Formula	Functional	Remark	Result
P_Mo point defect in suspended monolayer 2H-MoTe₂	dielectric-dependent range-separated hybrid r2SCAN	such values missed their lab check	transition level above valence band (+1/0) 0.42 eV; transition level below conduction band (+1/0) 1.48 eV; transition level relative to the vacuum level (+1/0) -4.97 eV; transition level above valence band (0/-1) 1.10 eV; transition level below conduction band (0/-1) 0.81 eV; transition level relative to the vacuum level (0/-1) -4.30 eV
substrate-free 1L 2H-MoSe₂ with one Sn adatom	rev-vdW-DF2	such values missed their lab check	transition level above valence band (+2/+1) -0.23 eV; transition level below conduction band (+2/+1) 1.72 eV; transition level relative to the vacuum level (+2/+1) -5.76 eV; transition level above valence band (+1/0) 0.62 eV; transition level below conduction band (+1/0) 0.87 eV; transition level relative to the vacuum level (+1/0) -4.91 eV